[rVV10] Cu2TiBr6 (R-3) (remark: without LO-TO splitting): highest Γ-point phonon frequency = 236 cm⁻¹
[CHGNet 0.3.0+D3(BJ) (machine-learned potential)] ordered SnS1.5Se0.5 (No. 2), biaxial ε_∥ = -0.8%, (100) plane (remark: without LO-TO splitting): highest Γ-point phonon frequency = 277 cm⁻¹
[r²SCAN] K2CdGeO4 (No. 82): static dielectric constant κ = 12.2
[HISS] Sc2Se2Te (R3m): computed minimum direct band gap = 2.284 eV
[HSE] LiMn3S4F2 (No. 164), uniaxial ε_[11-20] = +2%, ε_⊥ = 0: near-Fermi-level density of states (DOS, window half-width ≈ 0.2 eV) = 0.136 states/eV per atom, spin polarisation near the Fermi level = 100 %, largest single-site spin moment (m_max) = 4.278 Bohr magnetons
[PBEsol+D3(BJ)] ordered Hg0.5Zn0.5GeBi2 (No. 82): computed VBM–CBM gap = 0.00 eV
[r²SCAN] Hf2Ti3VIn2C2 (No. 69): E_form = -0.56 eV per atom
[r2SCAN+SOC] WCu (No. 194): near-Fermi-level density of states (DOS, window half-width ≈ 0.2 eV) = 0.993 states/eV per atom, mean carrier speed at the Fermi energy = 2.721 10⁵ m/s
[r²SCAN] LaPt3Al2 (P6/mmm), +6.75% shear strain between [0001] and [11-20]: minimum optical phonon frequency ω_min at the Γ point (imaginary modes negative) = 10.56 cm⁻¹
[PET-OMat-S (machine-learned potential)] NiAg2Sn2 (No. 187): isotropic shear modulus μ (Hill approximation) = 32.82 GPa, VRH-averaged elastic modulus E = 87.12 GPa, single-crystal elastic constant C11 = 133.0 GPa, single-crystal elastic constant C12 = 70.26 GPa, single-crystal elastic constant C13 = 54.05 GPa, single-crystal elastic constant C33 = 134.2 GPa
[DFT-LDA] H2HgNCl (No. 51): minimum optical phonon frequency ω_min at the Γ point (imaginary modes negative) = 44.90 cm⁻¹
[HSE] Pb3InO (No. 221): E_form = -0.22 eV per atom